First-principles data

Calculations on C10H6Cu2N4 [C2/c] with r2SCAN+rVV10 yield an electric field gradient Vzz at Cu of 14.6 ×10²¹ V/m², an asymmetry parameter of the electric field gradient at Cu of 0.35, a magnitude of the Cu quadrupole coupling constant of 77.6 MHz and a max. NQR freq. (Cu) of 39.6 MHz.